monoclinic hafnia, interstitial Mo (Mo_{i}), charge +2, spin 1, about Ci symmetry, nucleus: O with 1 Mo at 2.05 Å and 3 Hf at 2.16 to 2.20 Å, 2.05 Å from the atom with the most spin, mean of 2 alike / r2SCAN on HSE06 geometries (remark: the ground state is unsure) / electric quadrupole interaction constant eQV_zz/h of O-17 2.08 MHz / N↑ − N↓ in the atom's Voronoi cell 0.103 electrons
bixbyite In2O3 (space group Ia-3), Sc on In's site, charge +1, spin 1/2, on the In site with 6 O at a mean 2.19 Å, about C1 symmetry, nucleus: O with 1 Sc at 2.19 Å and 3 In at 2.21 to 2.52 Å, with the most spin / r2SCAN on HSE06 geometries / electric quadrupole interaction constant eQV_zz/h of O-17 -9.37 MHz / N↑ − N↓ in the atom's Voronoi cell 0.576 electrons
hexagonal lanthana, oxygen divacancy (VO–VO), charge -3, spin 3/2, on the O site with 4 La at a mean 2.39 Å and the O site with 4 La at a mean 2.39 Å, about C2h symmetry, nucleus: O with 4 La at 2.35 to 2.45 Å, 4.59 Å from the atom with the most spin, mean of 2 alike / DD-PBE0 on HSE06 geometries (remark: the ground state is unsure; the sign means little, as η is near 1) / electric quadrupole interaction constant eQV_zz/h of O-17 -0.66 MHz
α-quartz silicon dioxide (space group P3221), Pt replacing Si (PtSi), charge +1, spin 1/2, about C2 symmetry, nucleus: O with 1 Si at 1.68 Å and 1 Pt at 1.88 Å, 1.88 Å from the atom with the most spin, mean of 2 alike / r2SCAN on HSE06 geometries (remark: the ground state is unsure) / electric quadrupole interaction constant eQV_zz/h of O-17 -9.96 MHz / N↑ − N↓ in the atom's Voronoi cell 0.192 electrons
sinoite (disilicon dinitride oxide), Al–H complex (Al_{Si}–H_{i}), charge +1, spin 1/2, about C1 symmetry, nucleus: O with 2 Si at 1.60 to 1.64 Å, 2.64 Å from the atom with the most spin / r2SCAN on HSE06 geometries / electric quadrupole interaction constant eQV_zz/h of O-17 -4.61 MHz / N↑ − N↓ in the atom's Voronoi cell 0.032 electrons
HfSiO4 (space group I41/amd), vacancy of O next to a vacancy of O, charge -3, spin 1/2, about C1 symmetry, nucleus: O with 1 Si at 1.71 Å and 2 Hf at 2.08 to 2.17 Å, 3.76 Å from the atom with the most spin / r2SCAN on HSE06 geometries (remark: the sign means little, as η is near 1) / electric quadrupole interaction constant eQV_zz/h of O-17 2.33 MHz
C-type yttria, Y vacancy (VY), charge +2, spin 3/2, on the Y site with 6 O at a mean 2.28 Å, about C2 symmetry, nucleus: O with 1 O at 1.32 Å and 2 Y at 2.57 to 2.62 Å, 3.67 Å from the atom with the most spin, mean of 2 alike / PBEsol on HSE06 geometries (remark: the state is in doubt; the ground state is unsure; the sign means little, as η is near 1) / electric quadrupole interaction constant eQV_zz/h of O-17 13.1 MHz
β-gallium(III) oxide, Ga vacancy (VGa), charge -2, spin 1/2, on the Ga site with 4 O at a mean 1.84 Å, about Cs symmetry, nucleus: O with 4 Ga at 1.87 to 2.10 Å, 2.72 Å from the atom with the most spin, mean of 2 alike / r2SCAN on HSE06 geometries (remark: the state is in doubt) / electric quadrupole interaction constant eQV_zz/h of O-17 -2.18 MHz / N↑ − N↓ in the atom's Voronoi cell 0.033 electrons